r2SCAN meta-GGA gives WO3 (P6) a theoretical density of 6.73 g/cm^3, a formation energy with respect to competing phases of 10 meV/atom and an E_coh of 6.43 eV atom⁻¹. As measured, WO3 (P21/c) has a density of 7.16 g/cm³ (crystalline, approximate) and a cohesive energy of 2439.8 kJ/mol (enthalpy of atomisation at 298.15 K).
r2SCAN meta-GGA gives Ga2Ir2Ru2CsAs2 (P-4m2) a theoretical density of 9.51 g/cm^3, a formation energy with respect to competing phases of 194 meV/atom, an E_coh of 4.66 eV atom⁻¹ and a density of states at the Fermi level of 0.58 per eV per atom.
r2SCAN meta-GGA predicts that ZnCa2O3 (Immm) has a theoretical density of 4.17 g/cm^3, a formation energy with respect to competing phases of 152 meV/atom and an E_coh of 4.89 eV atom⁻¹.
r²SCAN+rVV10 gives Zr19Be18Te18 (Amm2) (spin-restricted) a theoretical density of 5.86 g/cm^3, an E_coh of 4.86 eV atom⁻¹ and a density of states at the Fermi level of 0.31 per eV per atom.
r²SCAN+rVV10 predicts that CuSi2N3 (Cmc21) has a theoretical density of 4.56 g/cm^3, a formation energy with respect to competing phases of 126 meV/atom and an E_coh of 5.61 eV atom⁻¹.
r2SCAN meta-GGA predicts that Zn21S20 (Cm) has a theoretical density of 4.18 g/cm^3, a formation energy with respect to competing phases of 38 meV/atom and an E_coh of 3.12 eV atom⁻¹.
r2SCAN meta-GGA predicts that Zn20NiSi19P40 (P1) has a theoretical density of 3.45 g/cm^3, a formation energy with respect to competing phases of 32 meV/atom, an E_coh of 3.60 eV atom⁻¹ and a density of states at the Fermi level of 0.09 per eV per atom.
r2SCAN meta-GGA predicts that Fe2Mn6V7 (P2/m) has a theoretical density of 6.81 g/cm^3, a formation energy with respect to competing phases of 234 meV/atom, an E_coh of 4.07 eV atom⁻¹ and a density of states at the Fermi level of 0.96 per eV per atom.